amorphous In-Ga-Zn oxide (In:Ga:Zn = 3:1:2), O atom (neighbours Ga at 1.85 Å (which has 4 O), Zn at 2.00 Å (3 O), In at 2.05 Å (5 O), Zn at 2.42 Å (6 O); 2.78 Å from the defect) at an O vacancy (charge 0; the missing O was bonded to 1 In and 2 Zn; nearest metals Zn at 1.7 Å, Zn at 1.8 Å, In at 1.8 Å, In at 3.2 Å and Ga at 3.5 Å), 1 eV broadening, energy scale calibrated to ZnO's measured peak by r2SCAN with a full core hole (remark: such values missed their lab check; a learned potential made the glass) => X-ray absorption peak energy Ep (O K edge, 5th of 5 peaks) 545.2 eV